Computed values

At the r2SCAN level, MnFeRh4Al2 (P4/mmm, tetragonal) shows a net spin moment of 1.13 Bohr magnetons per atom.
At the r2SCAN+U level, K4NiF6 (R-3c, rhombohedral) shows a net spin moment of 0.18 Bohr magnetons per atom.
At the r2SCAN level, Ba6InSi2 (Immm, orthorhombic) shows a net spin moment of 0.00 Bohr magnetons per atom.
According to r2SCAN+U, KNpO3 (Pnma, orthorhombic) has a net spin moment of 0.40 Bohr magnetons per atom.